[r2SCAN meta-GGA] Ba2AgIn7 in No. 115, neutral V_{In} (site 1 of 5), 30 atoms/cell: near-Fermi-level density of states (DOS, window half-width ≈ 0.4 eV) = 0.409 states/eV per atom
[OFR2] Pt2CuIn in No. 139: near-Fermi-level density of states (DOS, window half-width ≈ 0.4 eV) = 0.296 states/eV per atom